{"formula": "hexagonal Na6BeO4", "sg": "P63mc", "xc": "DFT (r2SCAN)", "electrons per atom (filled shells, O 2p)": 5.3, "band centre from the valence band top (filled shells, O 2p) [eV]": -1.00}
{"formula": "tetragonal Cs2Rb2OCl2", "sg": "I4/mmm", "xc": "r²SCAN+rVV10", "electrons per atom (filled shells, Cl 3p)": 5.8, "band centre from the valence band top (filled shells, Cl 3p) [eV]": -4.15}
{"formula": "orthorhombic CaIn4Ga2", "sg": "Cmmm", "xc": "DFT (r2SCAN)", "electrons per atom (filled shells, In 5s)": 1.2, "band centre from the Fermi level (filled shells, In 5s) [eV]": -5.06, "electrons per atom (filled shells, In 5p)": 1.9, "band centre from the Fermi level (filled shells, In 5p) [eV]": -3.76, "electrons per atom (filled shells, Ga 4s)": 1.2, "band centre from the Fermi level (filled shells, Ga 4s) [eV]": -6.48}
{"formula": "tetragonal Ta2Co5AlB2", "sg": "P4/mbm", "xc": "DFT (r2SCAN)", "electrons per atom (filled shells, Ta 5d)": 4.0, "band centre from the Fermi level (filled shells, Ta 5d) [eV]": -3.22, "electrons per atom (filled shells, Co 3d)": 7.8, "band centre from the Fermi level (filled shells, Co 3d) [eV]": -2.50, "electrons per atom (filled shells, Al 3p)": 2.5, "band centre from the Fermi level (filled shells, Al 3p) [eV]": -3.96}
{"formula": "trigonal BaNi(PO4)2", "sg": "P-3", "xc": "r²SCAN+U", "electrons per atom (filled shells, O 2p)": 5.0, "band centre from the valence band top (filled shells, O 2p) [eV]": -2.56}
{"formula": "hexagonal Sr2FeGa3", "sg": "P63/mmc", "xc": "DFT (r2SCAN)", "electrons per atom (filled shells, Fe 3d)": 6.6, "band centre from the Fermi level (filled shells, Fe 3d) [eV]": -2.66, "electrons per atom (filled shells, Ga 4s)": 1.4, "band centre from the Fermi level (filled shells, Ga 4s) [eV]": -5.92, "electrons per atom (filled shells, Ga 4p)": 2.7, "band centre from the Fermi level (filled shells, Ga 4p) [eV]": -2.16}
{"formula": "monoclinic Rb3K2TlI6", "sg": "C2/m", "xc": "r²SCAN+rVV10", "electrons per atom (filled shells, Rb 4p)": 6.0, "band centre from the valence band top (filled shells, Rb 4p) [eV]": -9.82, "electrons per atom (filled shells, K 3p)": 6.0, "band centre from the valence band top (filled shells, K 3p) [eV]": -12.64, "electrons per atom (filled shells, Tl 6s)": 2.0, "band centre from the valence band top (filled shells, Tl 6s) [eV]": -3.56}
{"formula": "Ca2Au3Al2", "sg": "Cmcm", "xc": "DFT (r2SCAN)", "electrons per atom (filled shells, Au 5d)": 9.7, "band centre from the Fermi level (filled shells, Au 5d) [eV]": -5.23, "electrons per atom (filled shells, Al 3p)": 2.6, "band centre from the Fermi level (filled shells, Al 3p) [eV]": -3.36}
{"formula": "monoclinic LiPb2IO6", "sg": "C2/m", "xc": "DFT (r2SCAN)", "electrons per atom (filled shells, O 2p)": 5.0, "band centre from the valence band top (filled shells, O 2p) [eV]": -2.38}
{"formula": "orthorhombic FeTeS", "sg": "Pmn21", "xc": "DFT (r2SCAN)", "electrons per atom (filled shells, S 3p)": 4.5, "band centre from the valence band top (filled shells, S 3p) [eV]": -4.45}
{"formula": "tetragonal NbPd6Sn", "sg": "P4/mmm", "xc": "DFT (r2SCAN)", "electrons per atom (filled shells, Sn 5p)": 2.6, "band centre from the Fermi level (filled shells, Sn 5p) [eV]": -4.28}
{"formula": "orthorhombic ordered Ba0.5Ca0.5Zn", "sg": "Amm2", "xc": "DFT (r2SCAN)", "electrons per atom (filled shells, Ba 5p)": 6.0, "band centre from the Fermi level (filled shells, Ba 5p) [eV]": -14.12, "electrons per atom (filled shells, Zn 3d)": 10, "band centre from the Fermi level (filled shells, Zn 3d) [eV]": -7.33}
{"formula": "BaNiCuSi", "sg": "P-3m1", "xc": "DFT (r2SCAN)", "electrons per atom (filled shells, Ba 5p)": 6.0, "band centre from the Fermi level (filled shells, Ba 5p) [eV]": -14.00, "electrons per atom (filled shells, Ni 3d)": 9.0, "band centre from the Fermi level (filled shells, Ni 3d) [eV]": -1.83, "electrons per atom (filled shells, Cu 3d)": 9.8, "band centre from the Fermi level (filled shells, Cu 3d) [eV]": -3.55}
{"formula": "tetragonal CaRu2Sn2B", "sg": "P4/mmm", "xc": "DFT (r2SCAN)", "electrons per atom (filled shells, Ru 4d)": 7.5, "band centre from the Fermi level (filled shells, Ru 4d) [eV]": -3.01, "electrons per atom (filled shells, Sn 5s)": 1.4, "band centre from the Fermi level (filled shells, Sn 5s) [eV]": -8.48, "electrons per atom (filled shells, Sn 5p)": 2.9, "band centre from the Fermi level (filled shells, Sn 5p) [eV]": -3.59}
{"formula": "orthorhombic RbK2PtO2", "sg": "Pnnm", "xc": "DFT (r2SCAN)", "electrons per atom (filled shells, O 2p)": 5.1, "band centre from the valence band top (filled shells, O 2p) [eV]": -3.36}
{"formula": "monoclinic Li3CeBi2S6", "sg": "C2/m", "xc": "DFT (r2SCAN)", "electrons per atom (filled shells, S 3p)": 4.8, "band centre from the valence band top (filled shells, S 3p) [eV]": -3.32}
{"formula": "cubic Rb2PbCdF6", "sg": "Fm-3m", "xc": "DFT (r2SCAN)", "electrons per atom (filled shells, Rb 4p)": 6.0, "band centre from the valence band top (filled shells, Rb 4p) [eV]": -9.81, "electrons per atom (filled shells, Pb 6s)": 1.8, "band centre from the valence band top (filled shells, Pb 6s) [eV]": -4.87, "electrons per atom (filled shells, Pb 6p)": 0.7, "band centre from the valence band top (filled shells, Pb 6p) [eV]": -4.03}
{"formula": "orthorhombic TiMoAuAl", "sg": "Pmmm", "xc": "DFT (r2SCAN)", "electrons per atom (filled shells, Al 3p)": 2.4, "band centre from the Fermi level (filled shells, Al 3p) [eV]": -3.39}
{"formula": "rutile-type rhodium dioxide", "xc": "DFT (r2SCAN)", "electrons per atom (filled shells, Rh 4d)": 6.9, "band centre from the Fermi level (filled shells, Rh 4d) [eV]": -3.61, "electrons per atom (filled shells, O 2p)": 4.8, "band centre from the Fermi level (filled shells, O 2p) [eV]": -4.52}
{"formula": "Sc4Ru7Si6", "sg": "Im-3m", "xc": "DFT (r2SCAN)", "electrons per atom (filled shells, Sc 3d)": 1.8, "band centre from the Fermi level (filled shells, Sc 3d) [eV]": -2.36, "electrons per atom (filled shells, Ru 4d)": 7.5, "band centre from the Fermi level (filled shells, Ru 4d) [eV]": -2.43, "electrons per atom (filled shells, Si 3p)": 2.8, "band centre from the Fermi level (filled shells, Si 3p) [eV]": -3.31}
{"formula": "IrAgZn2", "sg": "P4/mmm", "xc": "DFT (r2SCAN)", "electrons per atom (filled shells, Ir 5d)": 8.5, "band centre from the Fermi level (filled shells, Ir 5d) [eV]": -2.48, "electrons per atom (filled shells, Ag 4d)": 9.9, "band centre from the Fermi level (filled shells, Ag 4d) [eV]": -5.36, "electrons per atom (filled shells, Zn 3d)": 10, "band centre from the Fermi level (filled shells, Zn 3d) [eV]": -7.40}
{"formula": "Sc5HfRh4", "sg": "P4/mmm", "xc": "DFT (r2SCAN)", "electrons per atom (filled shells, Sc 3d)": 1.8, "band centre from the Fermi level (filled shells, Sc 3d) [eV]": -2.37, "electrons per atom (filled shells, Hf 5d)": 3.2, "band centre from the Fermi level (filled shells, Hf 5d) [eV]": -1.03, "electrons per atom (filled shells, Rh 4d)": 8.4, "band centre from the Fermi level (filled shells, Rh 4d) [eV]": -2.91}
{"formula": "hexagonal silver chromium diselenide", "sg": "P63/mmc", "xc": "DFT (r2SCAN)", "electrons per atom (filled shells, Ag 4d)": 9.8, "band centre from the valence band top (filled shells, Ag 4d) [eV]": -4.04, "electrons per atom (filled shells, Cr 3d)": 4.7, "band centre from the valence band top (filled shells, Cr 3d) [eV]": -2.34, "electrons per atom (filled shells, Se 4p)": 4.7, "band centre from the valence band top (filled shells, Se 4p) [eV]": -3.10}
{"formula": "Cs3Ac(AsO4)2", "sg": "P-3m1", "xc": "DFT (r2SCAN)", "electrons per atom (filled shells, Cs 5p)": 5.9, "band centre from the valence band top (filled shells, Cs 5p) [eV]": -6.55, "electrons per atom (filled shells, Ac 6d)": 1.2, "band centre from the valence band top (filled shells, Ac 6d) [eV]": -2.95, "electrons per atom (filled shells, Ac 5f)": 0.5, "band centre from the valence band top (filled shells, Ac 5f) [eV]": -2.14}